When an O atom (bonded to 1 Ga and 2 Zn; 3.16 Å from the defect) at interstitial H (charge +1; as a hydroxyl; nearest metals Zn at 2.2 Å, Ga at 2.5 Å, Zn at 2.5 Å, Zn at 2.9 Å and Ga at 3.0 Å) in amorphous Ga-Zn oxide (Ga:Zn = 1:2) is calculated with DFT-r2SCAN (remark: not checked against measurements; a learned potential made the glass; without the cell's charged background, about 0.2 eV higher per unit of positive charge; with the core hole its sign may differ), the ΔEB(O 1s, initial state) with respect to the pristine-film O average is -0.21 eV and the O 1s BE shift (initial state only, same atom, defective minus pristine) is 0.05 eV.

When an O atom (bonded to 1 Ga and 2 Zn; 3.12 Å from the defect) at an O vacancy (charge +2; the missing O was bonded to 2 Ga and 1 Zn; nearest metals Ga at 1.8 Å, Zn at 2.5 Å, Ga at 2.6 Å, Ga at 2.7 Å and Ga at 3.4 Å) in amorphous gallium-zinc oxide (1:1 Ga:Zn) is calculated with DFT-r2SCAN (remark: not checked against measurements; a learned potential made the glass; includes a lasting rearrangement of the glass; without the cell's charged background, about 0.2 eV higher per unit of positive charge; with the core hole its sign may differ), the ΔEB(O 1s, initial state) with respect to the pristine-film O average is -0.24 eV and the O 1s BE shift (initial state only, same atom, defective minus pristine) is -0.11 eV.

We ran DFT-r2SCAN on an O atom (bonded to 2 In and 2 Zn; 3.34 Å from the defect) at an O vacancy with one H 4.3 Å away (charge +1; as H on metal; the missing O was bonded to 3 Ga and 1 Zn; the metals nearest to the vacant site are Ga at 2.1 Å, Zn at 2.2 Å, Ga at 2.4 Å, Ga at 2.5 Å and Ga at 3.1 Å) in amorphous InGaZnO4 with a low mass density of 5.53 g cm⁻³ (remark: not checked against measurements; a learned potential made the glass; the structure isn't a minimum in HSE06; without the cell's charged background, about 0.2 eV higher per unit of positive charge; with the core hole its sign may differ) and found that its ΔEB(O 1s, initial state) with respect to the pristine-film O average is 0.61 eV and its O 1s BE shift (initial state only, same atom, defective minus pristine) is 0.39 eV.

We ran DFT-r2SCAN on an O atom (bonded to 2 Ga and 1 Zn; 3.68 Å from the defect) at an O vacancy holding one H (charge -1; as H on metal; the missing O was bonded to 2 Ga and 2 Zn; nearest metals Zn at 1.6 Å, Ga at 1.8 Å, Ga at 2.1 Å, Zn at 2.2 Å and Ga at 3.2 Å) in amorphous gallium-zinc oxide (5:1 Ga:Zn) (remark: not checked against measurements; a learned potential made the glass; metals trap two of the electrons; without the cell's charged background, about 0.2 eV higher per unit of positive charge; with the core hole its sign may differ) and found that its ΔEB(O 1s, initial state) with respect to the pristine-film O average is -0.52 eV and its O 1s BE shift (initial state only, same atom, defective minus pristine) is -0.19 eV.